According to HSEsol, Ba3EuTi4O10 in I4/mmm has a density of states within about 0.4 eV of the Fermi level of 0.200 states/eV per atom, a spin polarisation near the Fermi level of 34.40 % and a largest spin moment on one atom of 6.901 μB. At the r²SCAN level, neutral C at an interstitial site (C_i) in Mn7P4 in P-6m2, hexagonal (33-atom cell) shows a density of states within about 0.4 eV of the Fermi level of 0.485 states/eV per atom, a spin polarisation near the Fermi level of -18.91 %, a net spin moment of the cell of 54.19 μB and a largest spin moment on one atom of 3.962 μB. According to HSE06, Co4Pt6Ni2Cu3Au in P1, triclinic has a density of states within about 0.4 eV of the Fermi level of 0.299 states/eV per atom, a spin polarisation near the Fermi level of -19.32 % and a largest spin moment on one atom of 2.271 μB. According to HSE06, CaPdRuGe2 in I-4m2, tetragonal has a density of states within about 0.4 eV of the Fermi level of 0.269 states/eV per atom. At the r²SCAN level, a substitutional Fe impurity at the Ru site (Fe_Ru) in Sr3Ru2O7 (bilayer strontium ruthenate) in Ccce, orthorhombic (1 in 8) shows a density of states within about 0.4 eV of the Fermi level of 0.177 states/eV per atom, a spin polarisation near the Fermi level of -90.43 %, a net spin moment of the cell of 20 μB and a largest spin moment on one atom of 3.902 μB. At the r²SCAN level, a substitutional Ni impurity at the vanadium site (Ni_V) (site 3 of 3) in VWN2 in P3m1, trigonal (1 in 12) shows a density of states within about 0.4 eV of the Fermi level of 0.454 states/eV per atom. According to r²SCAN, a neutral vacant K site (Va_K) in K2IrBr6 (potassium hexabromoiridate(IV)) in C2/m, monoclinic (36-atom cell) has a density of states within about 0.4 eV of the Fermi level of 0.562 states/eV per atom, a spin polarisation near the Fermi level of -51.03 % and a largest spin moment on one atom of 0.688 μB. At the PBEsol level, a substitutional Ta impurity at the vanadium site (Ta_V) (site 2 of 2) in V4MnIr5 in P4/mmm, tetragonal (25% Ta) shows a density of states within about 0.4 eV of the Fermi level of 1.059 states/eV per atom, a spin polarisation near the Fermi level of 4.24 %, a net spin moment of the cell of 2.84 μB and a largest spin moment on one atom of 2.772 μB. At the PBEsol level, Au substituting for Ru (site 1 of 2) in Ru4RhAl5 in P4/mmm (1 in 16) shows a density of states within about 0.4 eV of the Fermi level of 0.552 states/eV per atom. At the PBEsol level, V3CoGaSe8 in R3m (remark: doubtful: the average over energy may be far from the value at the Fermi level itself, and can even change the other way) shows a density of states within about 0.4 eV of the Fermi level of 0.561 states/eV per atom and a spin polarisation near the Fermi level of -18.46 %. According to PBEsol, a substitutional Cs impurity at the Rb site (Cs_Rb) in Rb2CoS2 in Ibam, orthorhombic (1 in 12) (remark: not the ground state) has a density of states within about 0.4 eV of the Fermi level of 0.598 states/eV per atom, a spin polarisation near the Fermi level of -74.30 %, a net spin moment of the cell of 18 μB and a largest spin moment on one atom of 2.174 μB. According to HSE06, neutral Si on the W site (Si_W) (15-fold site) in W9NiSi6 in C2, monoclinic (32-atom cell) has a density of states within about 0.4 eV of the Fermi level of 0.348 states/eV per atom. According to HSE06, a neutral vacant Ru site (Va_Ru) in Sr2RuGa3 in P6_3/mmc, hexagonal (36-atom cell) has a density of states within about 0.4 eV of the Fermi level of 0.500 states/eV per atom. At the LDA (VWN) level, Ti2NbSn in Fm-3m, cubic shows a density of states within about 0.4 eV of the Fermi level of 0.800 states/eV per atom. At the r²SCAN+D3(BJ) level, Sb3AsP12 in R3m shows a density of states within about 0.4 eV of the Fermi level of 0.189 states/eV per atom. At the r²SCAN level, a substitutional Zr impurity at the Hf site (Zr_Hf) in Hf3Zn3N in Fd-3m, cubic (1 in 12) shows a density of states within about 0.4 eV of the Fermi level of 0.555 states/eV per atom.